- NbW5Mo2 (I4/mmm, #139): r2SCAN perceptual lightness L* 80, CIELAB a* 1, CIELAB b* 2, C* (CIELAB color) 2